DFT (PBEsol) gives GaAl2B2N5 [Imm2] a lowest optical phonon at the zone centre (negative if imaginary) of 180.2 cm⁻¹, a mean electronic relative permittivity of 5.154 and a long-wavelength refractive index (mean over directions) of 2.270.
r2SCAN meta-GGA predicts that NiPt2Fe [No. 123] has a lowest optical phonon at the zone centre (negative if imaginary) of 101.9 cm⁻¹.
r2SCAN meta-GGA predicts that PtRb2Se2 [No. 71] (+1.2% biaxial strain parallel to (100)) has a lowest optical phonon at the zone centre (negative if imaginary) of 51.44 cm⁻¹, a mean electronic relative permittivity of 5.292 and a long-wavelength refractive index (mean over directions) of 2.300.
DFT (PBEsol) gives CdBaOSe [No. 186] (+0.75% biaxial strain parallel to (0001)) a lowest optical phonon at the zone centre (negative if imaginary) of 39.74 cm⁻¹, a mean electronic relative permittivity of 5.732, a long-wavelength refractive index (mean over directions) of 2.394 and a birefringence (extraordinary less ordinary index) of -0.296.
DFT (PBEsol) gives Ni5AuSn2 [Amm2] a lowest optical phonon at the zone centre (negative if imaginary) of 61.91 cm⁻¹, an electron-phonon coupling constant λ of 0.196 and an electrons' mean free path at 300 K of 10.01 nm.
PET-OMat-S (machine-learned potential) gives InGa3P3Sb [P3m1] (-1.6% biaxial strain in the (11-20) plane) a lowest optical phonon at the zone centre (negative if imaginary) of 34.42 cm⁻¹.
HSEsol predicts that NbCo3Al2 [P4/mmm] (at 5 GPa) has a lowest optical phonon at the zone centre (negative if imaginary) of 148.1 cm⁻¹.
PET-OMAD-S (machine-learned potential) predicts that ZnIn4N4S [R3m] has a lowest optical phonon at the zone centre (negative if imaginary) of 36.17 cm⁻¹.
optB86b-vdW gives OsMnSi4 [No. 123] a lowest optical phonon at the zone centre (negative if imaginary) of 84.10 cm⁻¹.
rVV10 gives Ga3TeSe2 [No. 8] (+0.5% biaxial strain parallel to (001)) a lowest optical phonon at the zone centre (negative if imaginary) of 45.94 cm⁻¹.
HSE06 hybrid DFT gives Zn3MgSe2Te2 [No. 156] (P = 2 GPa) a lowest optical phonon at the zone centre (negative if imaginary) of 29.03 cm⁻¹.
DFT (PBEsol) gives FeMoHf2 [No. 225] a lowest optical phonon at the zone centre (negative if imaginary) of 153.8 cm⁻¹.